Simulation summary

DFT-r2SCAN predicts that Ti6Pd5Au (Cmmm) has a states at Fermi level with spin-orbit coupling of 0.79 per eV per atom.
DFT-r2SCAN gives SrNi3Sn2 (P63/mmc) a states at Fermi level with spin-orbit coupling of 0.48 per eV per atom.
DFT-r2SCAN gives Ir4InB4 (P4_2/n) a states at Fermi level with spin-orbit coupling of 0.19 per eV per atom.
DFT-r2SCAN predicts that CaAu2 (P6/mmm) has a states at Fermi level with spin-orbit coupling of 0.33 per eV per atom.
DFT-r2SCAN gives NiInSn3 (C2/m) a states at Fermi level with spin-orbit coupling of 0.31 per eV per atom.
DFT-r2SCAN gives CrHfN2 (R-3m) a states at Fermi level with spin-orbit coupling of 0.22 per eV per atom and a cohesive energy with spin-orbit coupling of 6.10 eV/atom.
DFT-r2SCAN predicts that HfAgGa (P-6m2) has a states at Fermi level with spin-orbit coupling of 0.47 per eV per atom.
DFT-r2SCAN predicts that Ti4Ru3Ir (Pmmm) has a states at Fermi level with spin-orbit coupling of 0.36 per eV per atom and a cohesive energy with spin-orbit coupling of 6.27 eV/atom.
DFT-r2SCAN gives MnSnVSe3 (Cmcm) a states at Fermi level with spin-orbit coupling of 0.37 per eV per atom.
DFT-r2SCAN predicts that Zr4IrPd (Cmmm) has a states at Fermi level with spin-orbit coupling of 0.59 per eV per atom.
DFT-r2SCAN predicts that Ca3Hf2ZrP6 (C2/m) has a states at Fermi level with spin-orbit coupling of 0.11 per eV per atom and a cohesive energy with spin-orbit coupling of 5.15 eV/atom.
DFT-r2SCAN gives Y5HfRh6 (Immm) a states at Fermi level with spin-orbit coupling of 0.52 per eV per atom and a cohesive energy with spin-orbit coupling of 5.71 eV/atom.